1. ordered HgSe$_{0.75}$S$_{0.25}$ (Pmn2$_{1}$): r2SCAN+rVV10 elongation of the Wulff polyhedron 1.51, flatness of the equilibrium crystal shape 1, ⟨γ⟩_Wulff 0.30 J m-2, ΔE$_{f}$ (5 nm particle) -0.148 eV/atom, ECS sphericity 0.92
2. Mn$_{2}$Al (I4/mmm): r2SCAN+rVV10 elongation of the Wulff polyhedron 1.06, flatness of the equilibrium crystal shape 1, ⟨γ⟩_Wulff 1.84 J m-2, ΔE$_{f}$ (5 nm particle) -0.003 eV/atom, ECS sphericity 0.93